Calculated properties

According to r2SCAN, an In atom (bonded to 6 O; 2.38 Å from the defect) at an O vacancy (charge +2; the missing O was bonded to 3 In and 1 Ga; nearest metals In at 2.4 Å, In at 2.5 Å, In at 2.5 Å, Ga at 2.5 Å and Ga at 3.2 Å) in a-InGaZnO (In:Ga:Zn = 1:4:1) (remark: such values missed their lab check, which had only other elements; a learned potential made the glass; includes a lasting rearrangement of the glass) has a ¹¹⁵In NQCC (C_Q) of -207 MHz and an electric field gradient asymmetry parameter of 0.55.

At the LAK on r2SCAN geometries level, an In atom (bonded to 5 O; to 6 O without the defect; 2.58 Å from the defect) at an O vacancy holding one H (charge +1; as H on metal; the missing O was bonded to 4 In; nearest metals In at 2.2 Å, In at 2.2 Å, In at 2.4 Å, In at 2.6 Å and In at 3.6 Å) in amorphous In-Ga-O with In:Ga = 2:1 (remark: such values missed their lab check, which had only other elements; a learned potential made the glass) shows a ¹¹⁵In NQCC (C_Q) of -248 MHz.

At the LAK on r2SCAN geometries level, an In atom (with a share of the trapped electrons; neighbours O at 2.08, 2.15, 2.16 and 2.20 Å; nearest metal In at 2.96 Å; 2.75 Å from the defect) at an O vacancy (charge 0; the missing O was bonded to 3 In; nearest metals In at 2.1 Å, In at 2.2 Å, In at 2.8 Å, In at 3.6 Å and In at 3.6 Å) in a-InGaZnO (In:Ga:Zn = 10:1:1) (remark: such values missed their lab check, which had only other elements; a learned potential made the glass; it may ionize in a larger cell; includes a lasting rearrangement of the glass) shows a ¹¹⁵In NQCC (C_Q) of 287 MHz and an electric field gradient asymmetry parameter of 0.38.

According to LAK on r2SCAN geometries, an In atom (bonded to 5 O; 3.10 Å from the defect) at an O vacancy (charge +2; the missing O was bonded to 2 In, 1 Ga and 1 Zn; nearest metals Zn at 2.3 Å, In at 2.5 Å, In at 2.7 Å, Ga at 2.9 Å and In at 3.1 Å) in a-InGaZnO (In:Ga:Zn = 3:1:1) (remark: such values missed their lab check, which had only other elements; a learned potential made the glass) has a ¹¹⁵In NQCC (C_Q) of 236 MHz.

According to HSE06 on r2SCAN geometries, an In atom (bonded to 5 O; 3.24 Å from the defect) at an O vacancy holding two H (charge +2; as one H on metal and a hydroxyl; the missing O was bonded to 2 In and 1 Zn; nearest metals Zn at 1.9 Å, In at 2.3 Å, In at 2.5 Å, Zn at 2.7 Å and In at 3.4 Å) in amorphous In-Zn-O with In:Zn = 5:1 (remark: such values missed their lab check, which had only other elements; a learned potential made the glass) has a ¹¹⁵In NQCC (C_Q) of -183 MHz.

According to LAK on r2SCAN geometries, an In atom (bonded to 5 O; 3.27 Å from the defect) at two interstitial H from a split H2 (charge 0; as one H on metal and a hydroxyl; the metals nearest to either H are Zn at 1.6 Å, Zn at 1.7 Å, In at 2.6 Å, Zn at 2.6 Å and In at 2.6 Å) in amorphous In-Zn-O with In:Zn = 2:1 (remark: such values missed their lab check, which had only other elements; a learned potential made the glass) has a ¹¹⁵In NQCC (C_Q) of 297 MHz.

According to HSE06 on r2SCAN geometries, an In atom (bonded to 4 O and 1 H; to 5 O without the defect; 1.86 Å from the defect) at interstitial H (charge -1; as H on metal; nearest metals Zn at 1.6 Å, In at 1.9 Å, Ga at 2.8 Å, In at 2.9 Å and Ga at 3.0 Å) in a-InGaZnO (In:Ga:Zn = 4:1:1) (remark: such values missed their lab check, which had only other elements; a learned potential made the glass; usually not the lowest form at this charge; includes a lasting rearrangement of the glass) has a ¹¹⁵In NQCC (C_Q) of -321 MHz.

According to r2SCAN, an In atom (bonded to 6 O; 2.56 Å from the defect) at interstitial H (charge -1; as a hydroxyl; nearest metals Ga at 2.3 Å, In at 2.3 Å, In at 2.6 Å, In at 2.9 Å and Ga at 2.9 Å) in a-InGaZnO (In:Ga:Zn = 3:2:1) (remark: such values missed their lab check, which had only other elements; a learned potential made the glass; it may ionize in a larger cell; metals trap two of the electrons, and in HSE06 such forms are almost never as stable as charge +1; the sign means little, as η is near 1) has a ¹¹⁵In NQCC (C_Q) of -215 MHz and an electric field gradient asymmetry parameter of 0.95.